Computed values

r2SCAN run on Zr₂VB₄ (Immm), on the lattice of Ta2VB4 finished: lowest zone-centre optic mode frequency (negative when imaginary) = 207.3 cm^-1
LDA run on Sr₃OS₂ (P-3m1) finished: conduction-band effective mass = 0.44 m_e
r2SCAN+SOC run on dimolybdenum nitride (Mo₂N) (Pmmn) finished: calculated energy gap = 0.00 eV [observed: Mo2N (phase not stated): band gap = 0 eV (a metal, no gap)]
PET-OMAD-S (machine-learned potential) run on Mg₂CdHgS₂Se₂ (Pmm2) finished: bulk modulus = 52 GPa
GFN1-xTB (tight binding) run on InGa₂Al₃As₆ (P3m1), +3% biaxial strain in the (0001) plane (remark: without LO-TO splitting) finished: highest phonon wavenumber at q = 0 (without LO–TO splitting) = 343 cm^-1
HSE06 run on Al₂AsSb (P3m1), at 0.5 GPa finished: calculated minimum direct band gap = 0.995 eV
r2SCAN run on MgCd₂ZnO₄ (R3m), +3.6% shear strain between [0001] and [11-20] finished: lowest zone-centre optic mode frequency (negative when imaginary) = 23.54 cm^-1
LDA run on Ni₄TiGe₃ (Im-3m) finished: density of electronic states g(E) within roughly 0.2 eV on either side of the Fermi level = 0.709 states/eV per atom
r2SCAN run on In₂BAs₂Sb (Imm2) finished: conduction-band effective mass = 0.04 m_e
SevenNet-l3i5 (machine-learned potential) run on CaZnGe (P6₃mc), at 0.5 GPa (remark: doubtful: it relaxed to a cell whose proportions differ from the given one's by over 8%) finished: cell volume per atom = 21.9 Å³ per atom
rSCAN run on BaSiP₂O₈ (C2/m) finished: calculated energy gap = 6.17 eV
PET-OMAD-S (machine-learned potential) run on Au₂AgZn (P4/mmm), at 4 GPa (remark: without LO-TO splitting) finished: highest phonon wavenumber at q = 0 (without LO–TO splitting) = 192 cm^-1
PET-OMAD-S (machine-learned potential) run on Ni2Ga2Al (P-3m1), -1% biaxial strain in the (0001) plane finished: lowest zone-centre optic mode frequency (negative when imaginary) = 150.2 cm^-1
r2SCAN+D3(BJ)+SOC run on InGa₂BAs₄ (R3m) (remark: doubtful: the gap is so narrow that the bands may be crossed or inverted) finished: calculated minimum direct band gap = 0.105 eV
PBEsol+DMFT run on MnRu2Sn (P4/mmm) finished: maximum dynamically screened moment of a d shell in the paramagnetic state = 3.519 Bohr magnetons, max. instantaneous d moment = 3.707 Bohr magnetons
LDA run on Nb₃Co₂Ga₃ (P-62m) (remark: doubtful) finished: cell volume per atom = 14.4 Å³ per atom
r2SCAN run on GaB₂P₃ (P3m1) finished: cell length a = 3.413 Å, length of lattice vector c = 8.529 Å, ρ_calc = 3.556 g/cm3, average nearest-neighbor distance = 2.024 Å
PBEsol+SOC run on Sn₄Ge₃Pb₃ (R3m) (remark: doubtful: it includes the strain energy of another functional's geometry) finished: E_f = 0.17 eV/atom
PBEsol run on IrRhPt10 (C2/m), +4.5% biaxial strain in the (001) plane (remark: doubtful) finished: strain energy = 45.59 meV/atom
HSE06 run on BaAg₂SnS₄ (I222) finished: calculated energy gap = 1.43 eV [observed: band gap = 1.77 eV (orthorhombic, single crystal)]
optB86b-vdW run on Hf₂SnS₂Se₄ (P3m1), -3% biaxial strain in the (0001) plane finished: strain energy = 21.35 meV/atom, mean in-plane stress σ∥ (positive = tensile) = -4.843 GPa
PBEsol run on Ti2V3Mn (R-3m) finished: cell volume per atom = 13.8 Å³ per atom
PBEsol+DMFT run on 3R-niobium disulfide (R3m) finished: maximum dynamically screened moment of a d shell in the paramagnetic state = 0.256 Bohr magnetons, max. instantaneous d moment = 1.688 Bohr magnetons, effective mass enhancement = 1.191
PET-MAD-S 1.6 (machine-learned potential) run on CsAuF6 (R-3m), +0.5% biaxial strain in the (0001) plane finished: lowest zone-centre optic mode frequency (negative when imaginary) = -53.58 cm^-1